Calculated properties

Zr(NMe2)4 adsorbed on hydroxylated bixbyite In2O3(111), with 3.4 bridging OH per nm², adsorbed as the whole molecule, 0.56 per square nanometre by rev-vdW-DF2//r²SCAN+rVV10 (remark: not checked against measurements; at best metastable, as a reacted form is lower in r2SCAN+rVV10; a bond of the surface opens) => ΔE_ads (negative means binding) -1.62 eV
OH-terminated m-ZrO2(001) (7.5 bridging OH nm⁻²), N atom (in C9H24N3Zr; bonded to 2 C and Zr, and to Zr of the surface) of the adsorbed product of the step O-H* + Zr(NEtMe)4 → O-Zr(NEtMe)3* + HNEtMe, θ = 0.93 nm⁻² by r²SCAN on r²SCAN+rVV10 geometries (remark: the product may have lower forms) => ground-state Bader charge of N -1.30 e, Bader charge on N in the core-hole state, including the charge of the hole -1.21 e, adsorbate Bader electron gain in the core-hole state (overstates charge transfer) 0.21
dissociation of adsorbed SiClN(C(CH3)(NCH(CH3)2))(CH(CH3)2) into adsorbed iPr-amd and adsorbed SiCl on the Ni/Si-terminated NiSi(010) surface (axes b < a < c), iPr-amd: N,N'-diisopropylacetamidinate by harmonic transition-state theory on optB88-vdW//rev-vdW-DF2 (remark: the same calculation in rev-vdW-DF2 missed its lab check on barriers; the surface itself rearranges) => log10 of the rate constant of the forward reaction in s⁻¹ at 200 °C 9.0, log10 of the rate constant of the forward reaction in s⁻¹ at 300 °C 9.7, log10 of the rate constant of the forward reaction in s⁻¹ at 400 °C 10.2, log10 of the reverse reaction rate per site in s⁻¹ at unit coverages and 300 °C 2.7
In3AlAs4 (P-43m, cubic), Re dopant on an In site, atomically ordered alloy by r²SCAN+rVV10 with HSE06 band edges (remark: such peaks were too low in GaN) => PL peak position for radiative hole capture by the 0 charge state 0.51 eV
beta-Si3N4 (P63/m), Mg on Si's site next to Si on N's site, charge 0, spin 1/2, on the N site with 3 Si at a mean 1.73 Å, about Cs symmetry, nucleus: N with 3 Si at 1.75 to 1.87 Å and 1 Mg at 2.18 Å, 3.17 Å from the atom with the most spin by DD-PBE0 on HSE06 geometries => isotropic part of the nitrogen-14 hyperfine tensor 6.23 MHz, ¹⁴N anisotropic hyperfine constant b (A∥ = a + 2b) 0.58 MHz, ¹⁴N nuclear quadrupole coupling constant -1.39 MHz, Voronoi spin population of the atom 0.015 electrons
gaseous ZrCl(OMe)2, name: chlorodimethoxozirconium by binary-encounter-Bethe (BEB) theory on G0W0 levels//ωB97X-D3(BJ) (remark: not checked against measurements) => electron-impact ionization rate constant (Maxwellian EEDF, Te = 2 eV) 9.1e-16 m³/s, electron-impact ionization rate constant (Maxwellian EEDF, Te = 3 eV) 5.3e-15 m³/s, electron-impact ionization rate constant (Maxwellian EEDF, Te = 5 eV) 2.9e-14 m³/s, electron-impact ionization rate constant (Maxwellian EEDF, Te = 10 eV) 1.3e-13 m³/s
AlN, Ru dopant on an Al site, charge -1, spin 1, about C3v symmetry, nucleus: Al with 4 N at 1.88 to 1.90 Å, 5.41 Å from the atom with the most spin, mean of 3 alike by r²SCAN on HSE06 geometries (remark: the ground state is unsure) => quadrupole coupling constant CQ(²⁷Al) 2.07 MHz, Voronoi spin population of the atom 0.001 electrons
Ni (Fm-3m, cubic), isolated 0.2 nm thick (111) slab, number of atomic layers N = 1 by RPBE on rescaled PBEsol geometries => maximum atomic magnetic moment 0.86 μ_B, sum of local magnetic moments per 1-atom cell 0.86 μ_B
amorphous HfO2 with 6.7 F per nm², surface Hf atom (bonded to 3 O and 3 F, and to Br of the adsorbate; 2.7 Å below the adsorbate-free surface's top heavy atom) beside intact adsorbed HBr, coverage 0.84 per nm² by HSE06 ΔSCF on r²SCAN+rVV10 geometries (remark: its lab check passed, but had no case like this; one small patch, and a learned potential made the glass; the surface is metastable, as it has a lower form; its calibration, in a metal, may not carry over; at best metastable, as a reacted form is lower; a bond of the surface opens; less sure for a transition metal in a compound) => EB(Hf 4f7/2) (adsorbate-free surface E_vac = 0, calibrated to one experimental line) 22.61 eV
ScF3(100) at its fivefold site, reaction Sc(NMe3)* + NMe3(g) → Sc(NMe3)2* at a top Sc atom (originally bonded to 5 F), 1.62 nm² cell by HSE06-D3(BJ)//r²SCAN+rVV10 (remark: not checked against measurements; a state may be metastable; includes a rearrangement of the surface) => reaction energy of the ligand uptake step 0.96 eV
TiSi2 (Fddd, orthorhombic), Sb diffusion by exchange with a vacancy, substitutional on the Si site, paired with V_Si, lattice parameters a < b < c by optB86b-vdW on r²SCAN geometries (remark: not checked against measurements; activation energies built on it missed their lab check) => barrier to migration parallel to the (001) plane 0.90 eV, Em (3D), upper bound 0.98 eV, peak energy of the highest impurity–vacancy exchange step, measured from the most strongly bound impurity–vacancy pair 0.71 eV
polar orthorhombic (Pca21) Hf0.5Zr0.5O2 with La on 3.12% of the cation sites and H on 1.56% of the anion sites, zero external stress, single Zr16Hf15LaO63H SQS cell, concerted ferroelectric switching via tetragonal geometry by r²SCAN+rVV10 (remark: this method missed its lab check; real films switch at far lower fields) => intrinsic switching field from the maximum slope of the energy path, forward 13.5 MV/cm, intrinsic coercive field from max. dE/dP along the path, backward switching 12.7 MV/cm
Ti–O bond rupture upon HF2⁻ attack on the Ti-silicate model compound TiF3-OSi(OH)3 in aqueous media, 3 additional explicit waters, etchant concentration 1 mol/L, via initial coordination of the entering group to the metal by ωB97M-V/C-PCM//B3LYP-D4 (remark: this method missed its lab check; includes the metal's uptake of water; the metal may hold too few waters; forms with a further bridge, which can be much lower, were left out) => ΔG(isolated reactants → Ti–O cleavage TS4) at 25 °C -64.7 kJ mol⁻¹, ΔG(separated reactants → product complex) at 25 °C -104.4 kJ mol⁻¹
InF3 (01-12) surface, reaction In* + F* + H2O(g) → In(OH)* + HF(g) at a top In atom (originally bonded to 6 F), 1.17 nm² surface cell by rev-vdW-DF2//r²SCAN+rVV10 (remark: not checked against measurements) => reaction energy of the ligand uptake step 0.06 eV
CH3CHI adsorbed on CO-precovered Ru(0001) with 9.8 CO per nm², surface cell area 1.02 nm² by rev-vdW-DF2 (remark: an adsorbed state may be short-lived) => net charge of the adsorbed species by Bader analysis 0.12 e, ΔWF on adsorption -0.66 eV, highest-frequency harmonic mode of the adsorbate 3073 1/cm
SiC (F-43m), Mg on Si's site at the C core of the 30° Shockley partial, Burgers vector 1/6⟨112⟩, line along ⟨110⟩, glide plane (111), core structure: glide set, with its core atoms paired along the line, one defect per 12.3 Å of line by HSE06 on r²SCAN geometries (remark: the same calculation in r2SCAN missed its lab check in Si) => Eb to the dislocation (q = -1, Eb > 0 attractive) 1.47 eV, Eb to the dislocation (q = 0, Eb > 0 attractive) 1.63 eV, Eb to the dislocation (q = -2, Eb > 0 attractive) 0.92 eV
GaN (P63mc) with Hg on 6.25% of the Ga sites (2.7×10²¹ cm⁻³), periodic array of neutral dopants, at the undoped r2SCAN lattice, no spin-orbit coupling by HSE06 on r²SCAN geometries (remark: not checked against measurements) => host-core-aligned shift of the conduction band minimum (CBM) with doping -0.100 eV, Bloch character retained by the conduction band edge 98 %, atom-projected weight of Hg at the conduction band edge EC 4.9 %, CB edge exchange splitting (minority spin minus majority spin) 0.051 eV
a-Al3O3N, reaction Al-N + H2 → Al-H + H-N of one molecule with one Al-N bond, at one 2.04 Å bond picked for a low transition state, with the attacked Al bonded to 1 O and 3 N, and the leaving N to 4 Al at angles of 107°, 110° and 112° to the bond, at the transition state by r²SCAN+rVV10 (remark: a learned potential made the glass; other bonds change too) => ν_imag (rest of the glass frozen) 80 1/cm, distance of the departing nitrogen atom from the attacked aluminum atom 2.87 Å, Al–H attack distance (target atom to the attacking atom of the molecule) 1.86 Å, H···H distance (attacking atom of the molecule to transferred atom) 0.79 Å, distance between the leaving N and the transferred H 1.89 Å
amorphous gallium zinc oxide (Ga:Zn = 1:1 in atomic ratio) with interstitial chlorine, mean over sites, EF = E_CBM, vs. ½Cl2 by DD-PBE0 (remark: a learned potential made the glass; not checked against measurements) => E_form, charge state -1 -1.96 eV
GaAs, vanadium dopant on a Ga site, charge -1, spin 3/2, about C3v symmetry, nucleus: Ga with 4 As at 2.42 to 2.46 Å, 4.15 Å from the atom with the most spin, mean of 3 alike by r²SCAN on HSE06 geometries (remark: the isotropic part lacks core polarization; in a test radical the isotropic part was over 25% off the all-electron value) => Fermi contact term for ⁶⁹Ga 90.0 MHz, axial hyperfine coupling constant b of ⁶⁹Ga (with A∥ = a + 2b) 1.43 MHz
H3PO4-promoted hydrolytic Si-H bond rupture in the Si(GeH3)3-H cluster of SiGe in water, reactants plus 3 explicit H2O, etchant conc. 1 M, direct non-adduct route by ωB97M-V/SMD//B3LYP-D4 (remark: this method missed its lab check) => reactant-complex free energy at 25 °C, referenced to the free reactants 30.4 kJ mol⁻¹, Gibbs energy of activation Δ‡G from separated reactants (silicon–oxygen bond formation, silicon–hydrogen bond cleavage and 4 hydrogen transfers, T = 25 °C) 147.6 kJ mol⁻¹, ΔG(separated reactants → product complex) at 25 °C -6.2 kJ mol⁻¹
α-cristobalite SiO2(101) with 4.9 single silanols per nm², reaction O-Si(SiCl3)Cl2* + iPrOH → O-Si(SiCl3)Cl(OiPr)* + HCl (co-reactant's ligand exchange; following O-H* + Si2Cl6 → O-Si(SiCl3)Cl2* + HCl; the grafted Si is bonded to one O of the surface; SiCl3 = trichlorosilyl), 1.63 nm² cell by r²SCAN+rVV10 => computed gap between the highest occupied and lowest unoccupied levels of the reacted thin slab (surface states included, any gaseous product removed) 5.90 eV
a single Al adatom at a close-packed step of V(110) by transition-state theory on PBEsol (remark: the same calculation in r2SCAN+rVV10 missed its lab check on barriers) => hopping rate per path along the step edge, at its foot, at 25 °C 2.5e+08 s⁻¹, hopping rate per path along the step edge, at its foot, at 100 °C 1.7e+09 s⁻¹, hopping rate per path along the step edge, at its foot, at 250 °C 1.6e+10 s⁻¹, hopping rate per path along the step edge, at its foot, at 400 °C 5.4e+10 s⁻¹
Si (Fd-3m), Ta on Si's site at the 90° Shockley partial, Burgers vector 1/6⟨112⟩, line along ⟨110⟩, glide plane (111), core structure: glide set, with the double-period reconstruction, one defect per 15.4 Å of line by r2SCAN (remark: not checked against measurements) => charge transition level ε(+1/0) at the dislocation core, relative to the bulk VBM 0.13 eV, charge transition level ε(0/-1) at the dislocation core, relative to the bulk VBM 0.51 eV, charge transition level ε(+1/0) in the bulk, relative to the VBM 0.15 eV, charge transition level ε(0/-1) in the bulk, relative to the VBM 0.51 eV
2H-MoS2 (P63/mmc) with Hf on 4.17% of the Mo sites (7.7×10²⁰ cm⁻³), bulk layered crystal, periodic array of neutral dopants, at the undoped r2SCAN+rVV10 lattice, no spin-orbit coupling by TASK on r²SCAN+rVV10 geometries (remark: not checked against measurements; its carriers just fill a band of the ordered array, and might be free in a random alloy) => host-core-aligned shift of the valence band maximum (VBM) with doping 0.133 eV, VBM spectral weight 87 %, VBM weight on Hf 2.5 %, host-core-aligned shift of the conduction band minimum (CBM) with doping 0.035 eV, Bloch character retained by the conduction band edge 93 %, atom-projected weight of Hf at the conduction band edge EC 0.2 %
gaseous Nb(tBu)F4, name: (tert-butyl)tetrafluoroniobium by ωB97M-V//ωB97X-D3(BJ) (remark: not checked against measurements; the ion is at best metastable) => AIE 8.70 eV
Ge(111) covered by 1 ML F (one per top Ge atom), etch step (*Ge)2GeF2 + HCl(g) → (*Ge)GeClF2 + *GeH (HCl breaking the Ge-Ge back bond; once the site has reacted with 1 F2), 1.25 nm² surface cell by RPBE//r²SCAN+rVV10 (remark: not checked against measurements; an adsorbed atom starts beneath the surface; other bonds change too) => reaction energy ΔEr from the isolated reactants to the product 0.46 eV
polar orthorhombic (Pca21) HfO2 with La on 3.12% of the cation sites and P on 3.12% of the cation sites, stress-free, one quasi-random Hf30LaPO64 cell, lowest unconstrained path found for polarization reversal in 32 formula units by PBEsol (remark: not checked against measurements) => barrier height for polarization switching 22.1 meV per formula unit
gas-phase ion-pair formation e⁻ + ScH(tBu)2 → ScH(tBu)⁺ + tBu⁻ + e⁻ by r²SCAN-D4//ωB97X-D3(BJ) (remark: not checked against measurements) => thermochemical threshold Eth(0 K) 8.21 eV
a-InGaZnO (In:Ga:Zn = 1:1:4), H atom (of a hydroxyl; nearest O at 1.008 and 1.69 Å; its O has Ga at 1.92 Å (which has 5 O), Zn at 2.00 Å (4 O), In at 2.35 Å (6 O)) at interstitial H (charge +1; as a hydroxyl; nearest metals Zn at 2.4 Å, Ga at 2.4 Å, Zn at 2.6 Å, In at 2.7 Å and Ga at 2.8 Å) by HSE06 on r²SCAN geometries (remark: such values missed their lab check, which had only other elements; a learned potential made the glass; includes a lasting rearrangement of the glass) => C_Q (e²qQ/h) of ²H 0.179 MHz, electric-field-gradient (EFG) asymmetry η 0.09
a-InGaZnO (In:Ga:Zn = 5:1:3), In atom (bonded to 5 O; 3.84 Å from the defect) at an O vacancy holding one H (charge -1; as H on metal; the missing O was bonded to 4 In; nearest metals In at 1.7 Å, In at 1.8 Å, In at 2.2 Å, In at 2.4 Å and Zn at 3.2 Å) by r2SCAN (remark: not checked against measurements; a learned potential made the glass; it may ionize in a larger cell; metals trap two of the electrons, and in HSE06 such forms are almost never as stable as charge +1; without the cell's charged background, about 0.2 eV higher per unit of positive charge; with the core hole its sign may differ) => In 1s BE shift (initial state only) vs. mean In BE of the defect-free film -0.45 eV, initial-state In 1s core-level binding energy shift relative to the same atom in the defect-free structure -0.07 eV
reaction TiCpCl3* → Ti(cyclo[CCHCHCHCH])Cl3* + H* on Al-terminated γ-TiAl(110) precovered with 7.3 CH3 per nm², surface cell area 1.37 nm² by harmonic transition-state theory on RPBE//rev-vdW-DF2 (remark: the surface itself rearranges; may include the slab's own magnetism; the layer rearranges into a lower form than its reference; the barrier may be too high, as the path starts above the reactants' lowest state; counts from the reactant's rearranged layer; the top may be too high, as its layer is in a higher form than the reactant's; a lower path, on which other bonds change too, may exist; may be too fast, as any rise to the separated fragments isn't counted; the reactant is unbound in this method, so this means little) => log10 of the rate constant of the forward reaction in s⁻¹ at 200 °C -22.1, log10 of the rate constant of the forward reaction in s⁻¹ at 300 °C -16.2, log10 of the rate constant of the forward reaction in s⁻¹ at 400 °C -12.0